Formula; Symmetry; Functional; Result
Ge; P4_2/mnm, tetragonal; r²SCAN; "electrons per atom (filled shells, Ge 4s) 1.3; band centre from the valence band top (filled shells, Ge 4s) -8.36 eV; electrons per atom (filled shells, Ge 4p) 2.7; band centre from the valence band top (filled shells, Ge 4p) -2.85 eV"
C14H28Co3N6O20P4; P-1, triclinic; r2SCAN+rVV10; "electrons per atom (filled shells, C 2p) 2.5; band centre from the valence band top (filled shells, C 2p) -6.94 eV; electrons per atom (filled shells, P 3p) 1.2; band centre from the valence band top (filled shells, P 3p) -6.79 eV; electrons per atom (filled shells, O 2p) 4.9; band centre from the valence band top (filled shells, O 2p) -4.95 eV"
LaLi3Po3; R-3, rhombohedral; r2SCAN+rVV10; "electrons per atom (filled shells, La 5d) 1.8; band centre from the valence band top (filled shells, La 5d) -1.92 eV; electrons per atom (filled shells, La 4f) 0.2; band centre from the valence band top (filled shells, La 4f) -0.80 eV; electrons per atom (filled shells, Po 6p) 4.9; band centre from the valence band top (filled shells, Po 6p) -1.43 eV"
Sr11Sb10 (strontium antimonide); I4/mmm, tetragonal; r2SCAN+rVV10; "electrons per atom (filled shells, Sb 5s) 1.8; band centre from the Fermi level (filled shells, Sb 5s) -8.62 eV; electrons per atom (filled shells, Sb 5p) 4.5; band centre from the Fermi level (filled shells, Sb 5p) -1.77 eV"
Ta3Mn intermetallic; Immm, orthorhombic; r²SCAN; "electrons per atom (filled shells, Ta 5d) 4.0; band centre from the Fermi level (filled shells, Ta 5d) -2.22 eV; electrons per atom (filled shells, Mn 3d) 5.9; band centre from the Fermi level (filled shells, Mn 3d) -1.65 eV"
V2RhIrGe2; Pm; r²SCAN; "electrons per atom (filled shells, V 3d) 3.8; band centre from the valence band top (filled shells, V 3d) -1.61 eV; electrons per atom (filled shells, Rh 4d) 8.3; band centre from the valence band top (filled shells, Rh 4d) -3.22 eV; electrons per atom (filled shells, Ir 5d) 7.9; band centre from the valence band top (filled shells, Ir 5d) -3.41 eV"
La6PdSn2 intermetallic; P-62m, hexagonal; r²SCAN; "electrons per atom (filled shells, Sn 5s) 1.4; band centre from the Fermi level (filled shells, Sn 5s) -6.93 eV; electrons per atom (filled shells, Sn 5p) 2.9; band centre from the Fermi level (filled shells, Sn 5p) -1.61 eV"
SrBiSe3; C2/m; r2SCAN+rVV10; "electrons per atom (filled shells, Bi 6s) 1.9; band centre from the valence band top (filled shells, Bi 6s) -10.34 eV; electrons per atom (filled shells, Bi 6p) 2.3; electrons per atom (filled shells, Se 4p) 4.8; band centre from the valence band top (filled shells, Se 4p) -2.11 eV"
KCa7Si3O12F3; P31c; r²SCAN; "electrons per atom (filled shells, K 3p) 6.0; band centre from the valence band top (filled shells, K 3p) -11.74 eV; electrons per atom (filled shells, Si 3p) 0.9; band centre from the valence band top (filled shells, Si 3p) -3.29 eV; electrons per atom (filled shells, O 2p) 5.3; band centre from the valence band top (filled shells, O 2p) -1.74 eV"
Rb2Cu3CrF12 (rubidium copper chromium fluoride); C2/m, monoclinic; r2SCAN+U; "electrons per atom (filled shells, F 2p) 5.7; band centre from the valence band top (filled shells, F 2p) -3.04 eV"
Ni3GeAs; Pmmn, orthorhombic; r²SCAN; "electrons per atom (filled shells, As 4s) 1.7; band centre from the Fermi level (filled shells, As 4s) -12.14 eV; electrons per atom (filled shells, As 4p) 3.7; band centre from the Fermi level (filled shells, As 4p) -4.76 eV"
Cs3Pm2HoS6; C2/m; r2SCAN+rVV10; "electrons per atom (filled shells, Cs 5p) 6.0; band centre from the valence band top (filled shells, Cs 5p) -7.89 eV; electrons per atom (filled shells, Pm 5d) 1.8; electrons per atom (filled shells, Ho 5d) 1.8; electrons per atom (filled shells, S 3p) 4.9; band centre from the valence band top (filled shells, S 3p) -1.28 eV"
La5In4Ge (lanthanum indium germanide); P4/mmm, tetragonal; r²SCAN; "electrons per atom (filled shells, La 5d) 2.2; band centre from the Fermi level (filled shells, La 5d) -1.88 eV; electrons per atom (filled shells, La 4f) 0.2; band centre from the Fermi level (filled shells, La 4f) -1.07 eV; electrons per atom (filled shells, In 5s) 1.2; band centre from the Fermi level (filled shells, In 5s) -5.37 eV"
La4RhSn; C2/c; r²SCAN; "electrons per atom (filled shells, Sn 5s) 1.4; band centre from the Fermi level (filled shells, Sn 5s) -7.08 eV; electrons per atom (filled shells, Sn 5p) 2.9; band centre from the Fermi level (filled shells, Sn 5p) -1.76 eV"
BaCo2As2O8; R-3, rhombohedral; r2SCAN+U; "electrons per atom (filled shells, Ba 5p) 6.0; band centre from the valence band top (filled shells, Ba 5p) -11.31 eV; electrons per atom (filled shells, Co 3d) 7.2; band centre from the valence band top (filled shells, Co 3d) -2.60 eV; electrons per atom (filled shells, As 4s) 0.5; band centre from the valence band top (filled shells, As 4s) -9.36 eV"
BaSrAu2Ga2 intermetallic; P-3m1, trigonal; r²SCAN; "electrons per atom (filled shells, Ga 4p) 2.7; band centre from the Fermi level (filled shells, Ga 4p) -2.07 eV"
La4Cu3MoO12; P21/m; r2SCAN+U; "electrons per atom (filled shells, La 5d) 1.1; band centre from the valence band top (filled shells, La 5d) -2.62 eV; electrons per atom (filled shells, La 4f) 0.2; band centre from the valence band top (filled shells, La 4f) -1.41 eV; electrons per atom (filled shells, Cu 3d) 9.2; band centre from the valence band top (filled shells, Cu 3d) -3.30 eV"
RbHSO4; P2_1/c, monoclinic; r²SCAN; "electrons per atom (filled shells, Rb 4p) 6.0; band centre from the valence band top (filled shells, Rb 4p) -8.04 eV; electrons per atom (filled shells, H 1s) 0.4; band centre from the valence band top (filled shells, H 1s) -8.17 eV; electrons per atom (filled shells, S 3p) 1.3; band centre from the valence band top (filled shells, S 3p) -5.90 eV"
Ca2Bi10O17 (calcium bismuth oxide); P1, triclinic; r2SCAN+rVV10; "electrons per atom (filled shells, Bi 6s) 1.6; band centre from the valence band top (filled shells, Bi 6s) -8.19 eV; electrons per atom (filled shells, Bi 6p) 1.5; band centre from the valence band top (filled shells, Bi 6p) -3.22 eV; electrons per atom (filled shells, O 2p) 5.0; band centre from the valence band top (filled shells, O 2p) -2.18 eV"
CrNiP2; Pmc21; r²SCAN; "electrons per atom (filled shells, Cr 3d) 5.3; band centre from the Fermi level (filled shells, Cr 3d) -2.55 eV; electrons per atom (filled shells, Ni 3d) 8.8; band centre from the Fermi level (filled shells, Ni 3d) -2.94 eV; electrons per atom (filled shells, P 3p) 3.6; band centre from the Fermi level (filled shells, P 3p) -4.91 eV"
Tutton salt Tl2Co(SeO4)2·6H2O; -; r2SCAN+U; "electrons per atom (filled shells, H 1s) 0.4; band centre from the valence band top (filled shells, H 1s) -7.52 eV; electrons per atom (filled shells, Se 4p) 1.4; band centre from the valence band top (filled shells, Se 4p) -5.89 eV; electrons per atom (filled shells, O 2p) 4.9; band centre from the valence band top (filled shells, O 2p) -3.58 eV"
Tl5YTe4 (thallium yttrium telluride); C2/m, monoclinic; r2SCAN+rVV10; "electrons per atom (filled shells, Te 5p) 4.5; band centre from the valence band top (filled shells, Te 5p) -2.03 eV"
MnPd4Cu2Te; R-3m; r²SCAN; "electrons per atom (filled shells, Mn 3d) 5.4; band centre from the Fermi level (filled shells, Mn 3d) -3.21 eV; electrons per atom (filled shells, Pd 4d) 9.4; band centre from the Fermi level (filled shells, Pd 4d) -3.13 eV; electrons per atom (filled shells, Cu 3d) 9.8; band centre from the Fermi level (filled shells, Cu 3d) -2.35 eV"
Mg2Pd2Al3 intermetallic; C2/m, monoclinic; r²SCAN; "electrons per atom (filled shells, Pd 4d) 9.4; band centre from the Fermi level (filled shells, Pd 4d) -4.12 eV; electrons per atom (filled shells, Al 3p) 2.6; band centre from the Fermi level (filled shells, Al 3p) -3.39 eV"
CoAuSb2 (cobalt gold antimonide); P-3m1, trigonal; r²SCAN; "electrons per atom (filled shells, Sb 5p) 3.4; band centre from the Fermi level (filled shells, Sb 5p) -3.90 eV"
CaSnS2 (calcium tin sulfide); P2_1/c, monoclinic; r²SCAN; "electrons per atom (filled shells, Sn 5s) 1.8; band centre from the valence band top (filled shells, Sn 5s) -5.88 eV; electrons per atom (filled shells, Sn 5p) 1.9; electrons per atom (filled shells, S 3p) 5.0; band centre from the valence band top (filled shells, S 3p) -3.37 eV"
C12H11Br2HgN3O2; P-1, triclinic; r2SCAN+rVV10; "electrons per atom (filled shells, N 2p) 3.4; band centre from the valence band top (filled shells, N 2p) -5.26 eV; electrons per atom (filled shells, H 1s) 0.6; band centre from the valence band top (filled shells, H 1s) -6.08 eV; electrons per atom (filled shells, Br 4p) 5.5; band centre from the valence band top (filled shells, Br 4p) -2.40 eV"
Li2SrI4 (lithium strontium iodide); C2/m, monoclinic; r2SCAN+rVV10; "electrons per atom (filled shells, I 5p) 5.7; band centre from the valence band top (filled shells, I 5p) -1.19 eV"
ScPtGaAl; Cmc21; r²SCAN; "electrons per atom (filled shells, Ga 4p) 2.5; band centre from the Fermi level (filled shells, Ga 4p) -3.34 eV; electrons per atom (filled shells, Al 3p) 2.3; band centre from the Fermi level (filled shells, Al 3p) -3.49 eV"
C30H24Mo4N6Ni2O14; P-1, triclinic; r2SCAN+rVV10; "electrons per atom (filled shells, Mo 4d) 3.5; band centre from the valence band top (filled shells, Mo 4d) -4.88 eV; electrons per atom (filled shells, C 2p) 2.7; band centre from the valence band top (filled shells, C 2p) -5.38 eV; electrons per atom (filled shells, O 2p) 4.8; band centre from the valence band top (filled shells, O 2p) -3.32 eV"
KEr2CuSe4 (potassium erbium copper selenide); Cmcm, orthorhombic; r²SCAN; "electrons per atom (filled shells, K 3p) 6.0; band centre from the valence band top (filled shells, K 3p) -13.84 eV; electrons per atom (filled shells, Er 5d) 1.9; electrons per atom (filled shells, Cu 3d) 9.8; band centre from the valence band top (filled shells, Cu 3d) -1.91 eV; electrons per atom (filled shells, Se 4p) 4.8"
LaSr2SbO6; P2_1/c, monoclinic; r²SCAN; "electrons per atom (filled shells, La 5d) 1.3; band centre from the valence band top (filled shells, La 5d) -2.14 eV; electrons per atom (filled shells, La 4f) 0.3; band centre from the valence band top (filled shells, La 4f) -1.14 eV; electrons per atom (filled shells, Sb 5s) 0.7; band centre from the valence band top (filled shells, Sb 5s) -6.87 eV"